Task: estimate the r²SCAN result for NiAs-type platinum monobismuthide (space group P63/mmc) (remark: not checked against measurements).
Answer: S_F, summed over both spins 30.9 Å⁻², average Fermi velocity 10.5 ×10⁵ m/s and electronic density of states at the Fermi energy, N(E_F) 0.439 states/(eV atom)

Task: estimate the ωB97M-V//ωB97X-D3(BJ) result for gaseous Ru(CO)4(NH3) (name: amminetetracarbonylruthenium).
Answer: proportion of Ru 4d character in the vertically ionised molecular orbital 51 %, proportion of C 2p character in the vertically ionised molecular orbital 20 %, proportion of O 2p character in the vertically ionised molecular orbital 15 %, proportion of C 2s character in the vertically ionised molecular orbital 10 %, ionized-orbital character not attributable to occupied free-atom shells (vertical ionization) 4 % and r_rms of the orbital vacated on vertical ionisation 1.8 Å

Task: estimate the DD-r2SCAN result for a vacancy–Cu defect pair (Vac_O–Cu_Zn) in wurtzite zinc monoxide (lowest formation energy configuration for each q) (remark: not checked against measurements).
Answer: transition level ε(2+/+) measured from the VBM 2.18 eV, ∂(ε(+2/+1) − E_VBM)/∂P -16 meV/GPa and pressure coefficient of E_C − ε(+2/+1) 31 meV/GPa

Q: What does r²SCAN give for 1/2[1-10](110) slip in gallium monophosphide (space group F-43m)?
A: The slip vector magnitude is 3.855 Å.

Task: estimate the r2SCAN ΔSCF on r2SCAN+rVV10 geometries result for a C atom (in C13H17HfO; bonded to 3 H and C; C-C 1.47 Å) of reacted Hf(MeCp)2Me(OMe) (split into C13H17HfO (on Ru) and CH3 (on Ru)) on pristine Ru(0001) (surface concentration Γ = 0.63 nm⁻²) (remark: its lab check passed, but had no case like this; other products may be lower).
Answer: C 1s binding energy (referenced to the Fermi level, calibrated to one measured line) 284.75 eV

Task: estimate the PBE0-D3(BJ)//ωB97X-D3(BJ) result for the gas-phase dissociative ionization e⁻ + BCl(AsH3) → BCl⁺ + AsH3 + 2 e⁻ (remark: not checked against measurements; the neutral has a lower form).
Answer: thermodynamic energy threshold E_thr at 0 K 9.80 eV

Q: What does scalar-relativistic r2SCAN give for a pair of neutral As and Pd atoms in vacuum (lowest potential curve found, separated-atom asymptote set to zero) (remark: not checked against measurements)?
A: The interaction potential at an internuclear distance of 1.3 Å is 38.14 eV, the interaction potential at an internuclear distance of 1.4 Å is 22.70 eV, the interaction potential at an internuclear distance of 1.5 Å is 12.99 eV, the interaction potential at an internuclear distance of 1.6 Å is 6.787 eV, the interaction potential at an internuclear distance of 1.8 Å is 0.491 eV and the interaction potential at an internuclear distance of 2 Å is -1.723 eV.

Task: estimate the transition-state theory on rev-vdW-DF2//r2SCAN+rVV10 (no better than guessing on published processes) result for the initial uptake of bis(ethylcyclopentadienyl)ruthenium after the inhibitor acetic acid (100 Pa; a layer with a one-molecule gap in each cell wherever it stays, which leaves SiOCH with none) on bare Cu(111) versus methylated amorphous SiO2 (a model of SiOCH), with 2.8 Si-CH3 and 1.4 OH per nm² (precursor at 10 Pa) (remark: this method missed its lab check on sticking probabilities; first steps on ideal surfaces, not a film's selectivity; one patch of a glass that a learned potential made; the slab may have a lower form; this approach missed its lab check on selectivity; uptake on Cu(111) is rough; uptake on SiOCH may be too high).
Answer: log10 of the ratio of the uptake rate on Cu(111) to that on SiOCH at 250 °C 1.8

Q: What does RPBE//rev-vdW-DF2 give for the dissociation of adsorbed MoCl into adsorbed Mo and Cl on Si-terminated tetragonal MoSi2(112)?
A: The activation energy from the adsorbed reactant is 1.15 eV.

Task: estimate the r²SCAN result for an O atom (bonded to 1 In, 2 Ga and 1 Zn; 3.12 Å from the defect) at an O vacancy holding one H (charge -1; as H on metal; the missing O was bonded to 1 In, 1 Ga and 1 Zn; nearest metals Zn at 1.6 Å, Ga at 2.1 Å, In at 2.7 Å, In at 3.6 Å and In at 3.7 Å) in amorphous InGaZnO4 with a low mass density of 5.24 g cm⁻³ (remark: such values missed their lab check; a learned potential made the glass; metals trap two of the electrons, and in HSE06 such forms are almost never as stable as charge +1; includes a lasting rearrangement of the glass).
Answer: ¹⁷O quadrupolar coupling constant C_Q 2.39 MHz and asymmetry η_Q of the quadrupole coupling tensor 0.61

Task: estimate the ωB97M-V//r2SCAN+rVV10 result for the reaction [C5H13O2Si]* + HfCp(NMe2)3 → NMe2* + [C5H13O2Si]Hf(C5H5)(NMe2)2* (HfCp(NMe2)3 = (cyclopentadienyl)tris(dimethylamido)hafnium) at a full inhibitor layer of trimethoxy(propyl)silane (bound by Si(nPr)(OMe)3 + H* → SiC5H13O2* + CH4O; 2.5 per nm²) on a-HfO2 slab with 6.7 surface OH per nm² (1.19 nm² supercell) (remark: not checked against measurements; from a constrained structure, not a true saddle; one patch of a glass that a learned potential made).
Answer: apparent barrier (transition state vs. separated reactants) 1.98 eV and reaction barrier from the adsorbed state 2.81 eV

Q: What does harmonic transition-state theory on r2SCAN+rVV10//rev-vdW-DF2 give for the reaction CHCHCHCHCCCHCH* → CHCHCCCHCH* + C2H2* on Si-terminated IrSi(011) (axes b < a < c) (remark: the same calculation in rev-vdW-DF2 missed its lab check on barriers)?
A: The log₁₀ of the forward rate constant k_f (s⁻¹) at 200 °C is -0.6, the log₁₀ of the forward rate constant k_f (s⁻¹) at 300 °C is 1.9, the log₁₀ of the forward rate constant k_f (s⁻¹) at 400 °C is 3.6 and the base-10 logarithm of the per-site reverse rate constant in s⁻¹ at 300 °C and unit coverages is -1.0.

Task: estimate the r2SCAN+rVV10 result for vacancy-compensated Cd-doped Pca2₁ ZrO2, Cd on 6.25% of cation sites and vacancies on 3.12% of O sites (zero stress, one Zr30Cd2O62 SQS supercell, coherent switching path through the t-phase).
Answer: average displacement of the anions with respect to the cations 0.498 Å and effective charge of an anion over its travel -1.97 e

Q: What does DFT-LDA give for planar-constrained hexagonal h-AlN with 8.33% of the cations replaced by Lu (epitaxially strained to the (0001) plane of the wurtzite phase at +1% biaxial strain, single Al44Lu4N48 SQS) (remark: not checked against measurements)?
A: The energy difference from the wurtzite film, E − E_film(wurtzite) is 293.9 meV per formula unit.

Task: estimate the r2SCAN+rVV10 result for Hf0.5Zr0.5O2 with the monoclinic P21/c structure and 6.25% cationic substitution by Ce (epitaxially strained to the (001) plane of the polar phase at -1% biaxial strain, in its own lowest-energy orientation, single Hf15Zr15Ce2O64 SQS).
Answer: β 98.1 degrees, V/N_cation 34.50 Å³ and half the trace of the in-plane stress tensor (tensile positive) -5.2 GPa

Task: estimate the scalar-relativistic r2SCAN result for a pair of neutral Na and Nb atoms in vacuum (lowest potential curve found, separated-atom asymptote set to zero) (remark: not checked against measurements).
Answer: interaction potential at an internuclear distance of 1.8 Å 3.884 eV, interaction potential at an internuclear distance of 2 Å 1.775 eV, interaction potential at an internuclear distance of 2.2 Å 0.613 eV, interaction potential at an internuclear distance of 2.4 Å 0.009 eV and interaction potential at an internuclear distance of 2.6 Å -0.366 eV